Computed values

AsP5, Sb at the P position (SbP) (site 2 of 5) in a sheet, 1-in-25 replacement; r2SCAN (remark: doubtful); electron affinity 4.11 eV
Zr4InGe (space group P4/mcc), neutral vacancy on the Zr sublattice (VZr), 24-atom supercell, elemental reference states; r2SCAN; formation energy 3.34 eV
In2Ga5P2As5 (space group P1), Al at the In position (AlIn) (next to 4 As), 1-in-4 replacement; HSE06 (remark: doubtful: it includes the strain energy of another functional's geometry); substitution energy -0.63 eV
YAsS (space group Pnma), (010) surface, 7.5 Å film; LDA (remark: doubtful: it includes the strain energy of another functional's geometry); surface energy 1.19 J/m²